First-principles data

When the band of the Si-N stretch of NH2 bonded to Si (one mode per cell) at the reacting site after the step N-H* + Hf(NEtMe)4 → N-Hf(NEtMe)3* + HNEtMe on low-cristobalite SiO$_{2}$(101) (NH$_{2}$ coverage: 4.9 nm⁻²) (lateral cell size 1.6 nm²) is calculated with r2SCAN+rVV10 (remark: such values missed their lab check in r2SCAN+rVV10; one of several forms of this termination; the product may have lower forms), the band position (harmonic approximation) is 928 cm-1 and the harmonic band position after H → D exchange is 878 cm-1.